Within WC, the (001) surface of ScInN2 (I41/amd) (4.5 Å film) (remark: doubtful: it includes the strain energy of another functional's geometry) is found to have a specific surface energy of 1.06 J m⁻². Within WC, monoclinic ordered NiGe$_{0.5}$Si$_{0.5}$ (010) (P2$_1$/m) (film 6.9 angstroms in thickness) (remark: doubtful: it includes the strain energy of another functional's geometry) is found to have a specific surface energy of 1.82 J m⁻². The (11-20) surface of TaNbC2 (P-6m2) (7.6 Å film) was studied in r²SCAN (remark: doubtful: it includes the strain energy of another functional's geometry), where its specific surface energy equals 2.57 J m⁻². Within PET-OMAD-S (machine-learned potential), MnP-type VAs (001) (Pnma) (film 6.3 angstroms in thickness) is found to have a specific surface energy of 1.73 J m⁻². rhombohedral YNaS$_2$ (11-20) (R-3m) (film 6.0 angstroms in thickness) was studied in GGA-PBE, where its specific surface energy equals 0.90 J m⁻². The (010) surface of CoFe (Cmmm) (8.1 Å film) was studied in EAM (force field), where its specific surface energy equals 1.78 J m⁻². tetragonal Pb$_2$Ru (100) (P4$_2$/mnm) (film 10.1 angstroms in thickness) was studied in r²SCAN+SOC (remark: doubtful: it includes the strain energy of another functional's geometry), where its specific surface energy equals 1.03 J m⁻². Within PET-OMAD-S (machine-learned potential), the (11-20) surface of TiAl (P-6m2) (10.1 Å film) is found to have a specific surface energy of 1.67 J m⁻². rhombohedral AlScO$_3$ (11-20) (R3c) (film 5.1 angstroms in thickness) was studied in LDA (remark: doubtful: it includes the strain energy of another functional's geometry), where its specific surface energy equals 1.80 J m⁻². Within r²SCAN, the (100) surface of CaRuO3 (Pnma) (5.5 Å film) (remark: doubtful: it includes the strain energy of another functional's geometry) is found to have a specific surface energy of 1.63 J m⁻². tetragonal Zn$_2$CaGe$_2$ (100) (P4/nmm) (film 6.3 angstroms in thickness) was studied in LDA (remark: doubtful: it includes the strain energy of another functional's geometry), where its specific surface energy equals 0.97 J m⁻². Within LDA, rhombohedral Zn$_2$Hg$_3$SeTe$_4$ (11-20) (R3m) (film 4.4 angstroms in thickness) (remark: doubtful: it includes the strain energy of another functional's geometry) is found to have a specific surface energy of 0.22 J m⁻². tetragonal TlNi$_2$Se$_2$ (101) (I4/mmm) (film 3.7 angstroms in thickness) was studied in r²SCAN (remark: doubtful: it includes the strain energy of another functional's geometry), where its specific surface energy equals 0.42 J m⁻². The (100) surface of rutile SnO2 (P42/mnm) (7.2 Å film) was studied in LDA (remark: doubtful: it includes the strain energy of another functional's geometry), where its specific surface energy equals 1.58 J m⁻². Within GGA-PBEsol, orthorhombic MoWTa (100) (Fmm2) (film 6.4 angstroms in thickness) is found to have a specific surface energy of 3.87 J m⁻². trigonal HgGeNAs (11-20) (P3m1) (film 7.7 angstroms in thickness) was studied in PBEsol+D3(BJ) (remark: doubtful: it includes the strain energy of another functional's geometry), where its specific surface energy equals 0.74 J m⁻². The (100) surface of rutile GeO2 (P42/mnm) (13.3 Å film) was studied in revPBE+D3(BJ) (remark: doubtful: it includes the strain energy of another functional's geometry), where its specific surface energy equals 1.27 J m⁻². zinc-blende CdS (110) (film 10.5 angstroms in thickness) was studied in rSCAN (remark: doubtful: it includes the strain energy of another functional's geometry), where its specific surface energy equals 0.45 J m⁻². trigonal GaBP$_2$ (11-20) (P3m1) (film 7.0 angstroms in thickness) was studied in SCAN (remark: doubtful: it includes the strain energy of another functional's geometry), where its specific surface energy equals 0.55 J m⁻². Within PET-OMat-S (machine-learned potential), the (110) surface of AuInSn2 (P4/mmm) (9.7 Å film) is found to have a specific surface energy of 0.33 J m⁻². The (100) surface of GeSiO4 (Pmn21) (8.3 Å film) was studied in GGA-PBE (remark: doubtful: it includes the strain energy of another functional's geometry), where its specific surface energy equals 1.94 J m⁻². trigonal Al$_2$CS (11-20) (P3m1) (film 5.2 angstroms in thickness) was studied in LDA (remark: doubtful: it includes the strain energy of another functional's geometry), where its specific surface energy equals 1.45 J m⁻². Within PBE+D4, orthorhombic ZnMg$_2$O$_3$ (010) (Immm) (film 8.6 angstroms in thickness) (remark: doubtful: it includes the strain energy of another functional's geometry) is found to have a specific surface energy of 1.08 J m⁻². The (100) surface of SrAl4 (I4/mmm) (4.4 Å film) was studied in MACE-MPA-0 (machine-learned potential), where its specific surface energy equals 0.85 J m⁻².